| Compound | System | Theory | Remark | Effective activation Gibbs energy at 25 °C (maximum rise above the lowest preceding minimum, reactants included) [kJ/mol] |
|---|---|---|---|---|
| aqueous HF-assisted peracetic acid oxidation of the Si-Si bond of SiH(OH)2-SiH3, a cluster model for silicon | microsolvated with 3 more H2O, 1 mol/L etchant, pre-formed etchant complex, alternative route, oxidation in several steps | LC-ωPBE-D3(BJ)/SMD//B3LYP-D4 | this method missed its lab check | 89.9 |
| reaction SiF3-OSn(OH)3 + HF2⁻ (aqueous Si–O cleavage, Sn silicate cluster model) | 3 additional H2O treated explicitly, etchant at 1 mol dm⁻³, associative route as a second alternative to the lowest found | r²SCAN-D4/SMD//B3LYP-D4 | this method missed its lab check; the metal has fewer neighbors than in many solids, so may react far more easily than its film; the metal may hold too few waters; forms with a further bridge, which can be much lower, were left out | 44.4 |